Calculated properties

1. Ge, hydrogen-tin pair (H_i–Sn_Ge), at the measured lattice, charge 0, spin 1/2, about C3v symmetry, nucleus: Sn with 4 Ge at 2.60 to 2.84 Å, part of the defect and with the most spin: r2SCAN on HSE06 geometries (remark: this charge is never the stable one; sensitive to the k-mesh; rough, as it's sensitive to the k-mesh; the isotropic part lacks core polarization) isotropic ¹¹⁹Sn hyperfine coupling a -2080 MHz, axial ¹¹⁹Sn hyperfine coupling b (A∥ = a + 2b) -244 MHz
2. tetragonal rutile SnO2, calcium incorporated on the tin sublattice (CaSn), charge 0, spin 1, about C2v symmetry, nucleus: Sn with 6 O at 2.00 to 2.09 Å, 3.67 Å from the atom with the most spin, mean of 4 alike: PBEsol on HSE06 geometries (remark: the isotropic part lacks core polarization) isotropic ¹¹⁹Sn hyperfine coupling a 19.5 MHz, axial ¹¹⁹Sn hyperfine coupling b (A∥ = a + 2b) -0.40 MHz
3. α-quartz SiO2 [P3221], Sn on Si's site next to interstitial Cu, charge 0, spin 1/2, about C1 symmetry, nucleus: Sn with 4 O at 1.96 to 2.11 Å, part of the defect and with the most spin: PBEsol on HSE06 geometries (remark: this charge is never the stable one; the isotropic part lacks core polarization) isotropic ¹¹⁹Sn hyperfine coupling a -14210 MHz, axial ¹¹⁹Sn hyperfine coupling b (A∥ = a + 2b) -160 MHz
4. β-Ga2O3, zinc-tin pair (ZnGa–SnGa), charge +1, spin 1/2, on the Ga site with 4 O at a mean 1.84 Å and the Ga site with 6 O at a mean 2.00 Å, about Cs symmetry, nucleus: Sn with 6 O at 2.01 to 2.10 Å, part of the defect, 3.73 Å from the atom with the most spin: DFT-HSE06 (remark: the isotropic part lacks core polarization) isotropic ¹¹⁹Sn hyperfine coupling a 8.21 MHz, axial ¹¹⁹Sn hyperfine coupling b (A∥ = a + 2b) -0.42 MHz
5. monoclinic InGaZnO4 [P2/m], tin-lithium pair (SnGa–LiZn), Ga and Zn ordered in rows, charge +1, spin 1/2, about C1 symmetry, nucleus: Sn with 5 O at 1.96 to 2.08 Å, part of the defect, 4.14 Å from the atom with the most spin: r2SCAN on HSE06 geometries (remark: the isotropic part lacks core polarization) isotropic ¹¹⁹Sn hyperfine coupling a 13.6 MHz, axial ¹¹⁹Sn hyperfine coupling b (A∥ = a + 2b) -0.36 MHz